Calculated properties

[r2SCAN] monoclinic Al2W3N6 in Cm, No. 8: shear modulus = 173 GPa, Young's modulus = 427 GPa
[r2SCAN] HfTiN2 in R-3m: shear modulus = 179 GPa, Young's modulus = 441 GPa
[r2SCAN] cubic NiCuZnSn in F-43m, No. 216: shear modulus = 26 GPa, Young's modulus = 74 GPa
[r2SCAN] trigonal TlSbTeO6 in P-31c, No. 163: shear modulus = 27 GPa, Young's modulus = 70 GPa
[r2SCAN] Na2LiAlH6 in P21/c: shear modulus = 29 GPa, Young's modulus = 69 GPa
[r2SCAN] orthorhombic Mg2TaBO6 in Pnma, No. 62: shear modulus = 99 GPa, Young's modulus = 248 GPa
[r2SCAN] monoclinic Cu14Ni2Te15 in Pm, No. 6: shear modulus = 7 GPa, Young's modulus = 18 GPa
[r2SCAN+rVV10] orthorhombic CsRbSn2I6 in Pmc21, No. 26: shear modulus = 7 GPa, Young's modulus = 17 GPa